{"compound": "UNi2P2", "space_group": "I4/mmm", "system": "+0.75% uniaxial strain along [110]", "method": "DFT (PBEsol)", "lattice parameter along the a axis [Å]": 3.723, "lattice parameter c [Å]": 9.800, "ρ [g/cc]": 10.20, "mean distance to the closest neighbouring atom [Å]": 2.378, "smallest first-neighbour distance of phosphorus [Å]": 2.253, "longest P bond length in the first coordination shell [Å]": 2.362}